DFT results

At the PBEsol level, NaAlTe2 (C2) shows a static k value of 5.3. According to r2SCAN, ordered Mg0.5Zn0.5Te (P-4m2) (-2.25% biaxial strain in the (001) plane) has a static k value of 8.7.